{"formula": "Fm-3m Cu(110) on Pnma ScAlO3(100)", "xc": "r²SCAN+rVV10 with HSE06 band edges", "remark": "this method failed a lab check: a barrier's change between two metals on one substrate", "electron barrier [eV]": 2.35, "hole barrier [eV]": 4.18}